{"formula": "O_i at the SiO2/GaN interface for both polarities of GaN", "case": "5.1 Å into the GaN from interface 2, the N face, (000-1), of GaN against SiO2, bonded to 4 Ga at charge +2, bonded to 3 Ga at charge -2", "xc": "r2SCAN", "remark": "one site in one model; includes a wider rearrangement of the stack; the defect moves or rebonds away from this site; the same calculation in HSE06 missed its lab check", "ε(+2/+1) − E_VBM, GaN [eV]": 1.06, "ε(+1/0) − E_VBM, GaN [eV]": 1.06}
{"formula": "Ga vacancy-H complex in the near-interface region of Al2O3 on (0001) GaN", "case": "3.4 Å deep in GaN, interface 1, Ga-face (0001) GaN/Al2O3", "xc": "HSE06", "remark": "one site in one model; a metastable level; this method missed its lab check", "ε(+1/0) − E_VBM, GaN [eV]": 1.09, "ε(0/-1) − E_VBM, GaN [eV]": 1.34}
{"formula": "Ga3-coordinated O that takes the place of an N dangling-bond atom near the interface of Si3N4 deposited on polar-face GaN", "case": "1.1 Å deep in GaN, interface 2, N-face (000-1) GaN/Si3N4", "xc": "TASK", "remark": "one site in one model; a metastable level in HSE06; the carrier is trapped on other atoms nearby; the same calculation in HSE06 missed its lab check", "ε(+1/0) − E_VBM, GaN [eV]": 0.20}
{"formula": "interstitial H near the interface of Al2SiO5 on GaN(0001)", "case": "2.3 Å into the amorphous Al2SiO5 from interface 2, the N face, (000-1), of GaN against Al2SiO5, bonded to 2 O at charge +1, bonded to 1 Al at charge -1", "xc": "HSE06", "remark": "one site in one model; this method missed its lab check", "ε(+1/-1) − E_VBM, GaN [eV]": 2.71, "depth of the (+1/-1) level below the GaN conduction band minimum [eV]": 0.50, "(+1/-1) charge transition level above the VBM of amorphous Al2SiO5 [eV]": 3.63, "(+1/-1) charge transition level below the CBM of amorphous Al2SiO5 [eV]": 2.09}